## loss of one F atom from adsorbed SiF3CH3 to the Pt(111) surface, leaving SiF2CH3* and F*
rev-vdW-DF2 results
length of the breaking Si-F bond in the transition state: 2.08 Å
modulus of the imaginary harmonic frequency of the transition structure on a rigid slab: 110 cm^-1
q_ads(TS), net Bader charge: -0.07 e
ZPE difference between transition state and initial state: -0.04 eV

## corundum (aluminium oxide), substitutional hafnium on the aluminum site adjacent to an oxygen-site vacancy (Hf_Al–V_O), q = -3
r²SCAN results
atoms-in-molecules (AIM) charge of one aluminum atom 1.8 Å from the defect's center: 1.52 e
atoms-in-molecules (AIM) charge of one aluminum atom 2.1 Å from the defect's center: 1.55 e
atoms-in-molecules (AIM) charge of one aluminum atom 2.2 Å from the defect's center: 1.71 e
atoms-in-molecules (AIM) charge of one oxygen atom 2.3 Å from the defect's center: -1.61 e
O Bader charge averaged over 2 atoms located 2.4 Å from the center of the defect: -1.61 e
atoms-in-molecules (AIM) charge of one oxygen atom 2.5 Å from the defect's center: -1.64 e